Formula, Symmetry, Method, Enthalpy of formation [eV per atom]
Cs5GdO3S, "P1, no. 1", PBE, -1.57
Cr2ZrWO8, "P2, no. 3", r²SCAN, -2.68